formula, symmetry, case, functional, remark, energy of formation [eV]
RhBiS2, R-3m, "neutral Bi-on-S antisite defect, relative to the pure elements, supercell of 28 atoms", hybrid DFT (HSE06), doubtful: it includes the strain energy of another functional's geometry, 2.38
MgY2Sn9, P4/mmm, "neutral H at an interstitial site, relative to the pure elements, supercell of 24 atoms", MACE-MPA-0 (machine-learned potential), -, 0.54